Computed values

Task: estimate the PBEsol result for Y2Ir2Li in Immm.
Answer: lowest zone-centre optic mode frequency (negative when imaginary) 82.16 cm^-1, total EPC strength λ 0.238 and electronic mean free path at room temperature 11.29 nm

Q: What does r2SCAN give for SrLaAg2Ga2 in P-3m1 (-1.2% uniaxial strain along [11-20])?
A: The lowest zone-centre optic mode frequency (negative when imaginary) is 67.44 cm^-1.